Simulation summary

NbMn4In (F-43m) was studied in r2SCAN meta-GGA, where its permittivity at 633 nm (ε1) equals -5.5 and its permittivity at 633 nm (ε2) equals 31.